Simulation summary

r²SCAN with HSE06 band edges gives Co on Cu's site in Cu2CdGeSe4 (Pmn21) an emission width at 300 K (hole capture at charge 0) of 0.20 eV. HSE06 predicts that W_Zn in ZnInGaO4 (R3m) has an emission width at 300 K (hole capture at charge +3) of 0.74 eV. r²SCAN with HSE06 band edges predicts that Be_Si in β-SiC (remark: further charges may be stable) has an emission width at 300 K (hole capture at charge -2) of 0.34 eV. r²SCAN with HSE06 band edges predicts that Pd_i in Ca2PdO4 (Pbam) has an emission width at 300 K (hole capture at charge 0) of 0.34 eV. r²SCAN with HSE06 band edges gives Va_O in BaZn2O3 (Immm) (crystallographic position 4j, x/a = 0.5, y/b = 0, z/c = 0.21) (remark: further charges may be stable) an emission width at 300 K (hole capture at charge 0) of 0.61 eV. r²SCAN+rVV10 with HSE06 band edges predicts that Mg on Y's site in LiCaYBr6 (P-31c) (remark: further charges may be stable) has an emission width at 300 K (electron capture at charge 0) of 0.64 eV. r²SCAN with HSE06 band edges gives Sm_Na in Na2UF8 (I4/mmm) (remark: further charges may be stable) an emission width at 300 K (hole capture at charge +1) of 0.48 eV. r²SCAN with HSE06 band edges gives F_S in FePS (P21/c) an emission width at 300 K (electron capture at charge +1) of 0.27 eV.